Simulation summary

DFT (r2SCAN) predicts that La₃Ni₂Si₂N₃ [I4/mmm] has a cell volume per atom of 15.9 Å³/atom.
DFT (r2SCAN) predicts that Sc₂CoIr₅B₂ [P4/mbm] has a cell volume per atom of 13.2 Å³/atom.
DFT (r2SCAN) gives Ni₄Ga₃Si [R3] a cell volume per atom of 11.9 Å³/atom.
DFT (r2SCAN) gives SrLuCuSe3 [Cmcm] a cell volume per atom of 23.8 Å³/atom.